## C2H8CdCl2N4S2 [Pmn21]
r²SCAN+rVV10 results
distance to the next valence band: 0.00 eV

## MnCoZn2 [I4/mmm]
r2SCAN meta-GGA results
volume: 12.8 Å³ per atom